hydrogen interstitial (H_i) in amorphous In-Sn oxide with In:Sn = 9:1, averaged over samples, EF at the CBM, relative to ½H2; hybrid DFT (HSE06) (remark: a learned potential made the glass; not checked against measurements); min. E_f over sites (charge state +1) -1.61 eV; formation energy of the charge -1 defect at its most stable site, with only hydrides counted in the -1 state 1.35 eV
alpha-aluminum oxide (space group R-3c, No. 167), substitutional chlorine on the oxygen site, total spin moment of 1 μB in the 0 charge state and 0 μB in the -1 charge state; DD-r2SCAN (remark: one charge is never the lowest (negative U); such values missed their lab check); E_opt (vertical), electron photoionization to the conduction band from charge -1 3.57 eV; vertical emission energy for radiative hole capture at charge state -1 6.58 eV